Computed values

rhombohedral Al3Ba8GaIr4 (R3m, #160) by PET-OMAD-S (machine-learned potential) -> c11 52.41 GPa, c12 30.27 GPa, c13 -0.07 GPa, c33 -0.06 GPa, c44 -0.02 GPa, highest Γ-point phonon frequency of the simulation cell 310.8 cm^-1
orthorhombic GeNi2SiTa2 (010) (Pmc2_1, #26), 14.1 Å film by GGA-PBEsol -> surface energy 2.68 J/m2
rhombohedral Ag2CoCu (11-20) (R3m, #160), 4.1 Å film by r²SCAN -> average nearest-neighbor distance 2.507 Å, slab thickness between the outermost nuclei 2.917 Å, shortest interatomic distance 2.088 Å
monoclinic CdHg5S3Se3 (Cm, #8) by HSE06 (remark: doubtful: it includes the strain energy of another functional's geometry) -> ΔH_mix relative to Hg2SSe (R3m) and Cd2SSe (R3m) 4.901 meV per atom
monoclinic As4Ga3In3Sb2 (Pm, #6), neutral As-site vacancy (VAs) (site 3 of 4), 24-atom cell by LDA -> calculated occupied-unoccupied gap 0.000 eV
2H-molybdenum(IV) selenide, La atom occupying a Mo lattice site (LaMo), 25% La by HSE06+D3(BJ) -> calculated occupied-unoccupied gap 0.000 eV
orthorhombic calcium metaplumbate (100), 11.8 Å film by r²SCAN -> calculated Eg 0.97 eV
trigonal AsO6PbV (P312, #149) by SevenNet-0 (machine-learned potential) -> bulk modulus B 96 GPa
Li2PbSnS2Se2 (C2), neutral H interstitial, 32-atom cell by BEEF-vdW -> calculated max. energy gap near EF 1.410 eV, calculated occupied-unoccupied gap 0.000 eV
SrRhGa3 (I4mm), (100) surface, 13.0 Å film by HSEsol (remark: doubtful: it includes the strain energy of another functional's geometry) -> surface energy 1.06 J/m2
orthorhombic BaHg2 (Imma, #74), Ga atom occupying a Hg lattice site (GaHg), 1 in 16 by GGA-PBEsol -> density of states within about 0.4 eV of the Fermi energy 0.687 states/eV per atom
rhombohedral F6MgPb (R-3, #148), Sn atom occupying a Pb lattice site (SnPb), 1 in 4 by LDA (remark: doubtful: it includes the strain energy of another functional's geometry) -> energy of substitution -2.97 eV
orthorhombic AsBa4H2Sb (Imma, #74) by HSE06 -> orientationally averaged effective hole mass (harmonic average) 0.408 m0, ΔH_mix relative to Ba2SbH (P4/nmm) and Ba2AsH (P4/nmm) 8.550 meV per atom
rhombohedral BaCa6 (10-10) (R-3, #148), 9.5 Å film by optPBE-vdW (remark: doubtful: it includes the strain energy of another functional's geometry) -> surface energy 0.52 J/m2
tetragonal NiPd5 (101) (P4/mmm, #123), 10.6 Å film by LDA -> magnetic moment per atom 0.37 Bohr magnetons per atom
monoclinic Hf2Ni2Zn3 (001) (C2/m, #12), 11.6 Å film by HSE06 -> work function Φ 4.03 eV
monoclinic Bi3SbSc4 (010) (P2/c, #13), 8.3 Å film by HISS -> density of states within about 0.2 eV of the Fermi energy 0.091 states/eV per atom
monoclinic NdS6Y3 (P2_1/m, #11) by HISS -> magnetic moment per atom 0.30 Bohr magnetons per atom
BaSr2Ca4 (P3m1), neutral Sr-on-Ba antisite, 28-atom cell, from the pure elements by vdW-DF3-opt2 (remark: doubtful: it includes the strain energy of another functional's geometry) -> formation energy E_f -0.02 eV
orthorhombic HfMoN2 (010) (Pnma, #62), 4.5 Å film by GGA-PBEsol -> surface energy 2.55 J/m2
monoclinic O6RuSr2Zn (C2/m, #12), Na atom occupying a Sr lattice site (NaSr), 1 in 8 by r²SCAN (remark: doubtful: two programs disagree under PBEsol) -> energy of substitution 4.53 eV
trigonal GaO3Si (10-10) (P-31m, #162), 8.1 Å film by HSE06 -> calculated lowest direct bandgap 4.570 eV
FeCo2InN (P2/m), Cr substituting for Co, 1 in 12 by HSE12 (remark: doubtful: the cells may be in different spin or electronic states, so their differences needn't come from the stated change) -> net μ_spin per cell 32.31 μB, maximum site-projected spin moment 2.974 μB
tetragonal Au2RhSc (P4/mmm, #123), neutral Rh-site vacancy (VRh), 32-atom cell, from the pure elements by PET-OMat-S (machine-learned potential) -> formation energy E_f 1.54 eV